Computed values

When Ba3InCoO6 (space group R-3c) is calculated with PBE+U, the lattice parameter a is 10.19 Å and the unit-cell parameter c is 11.40 Å.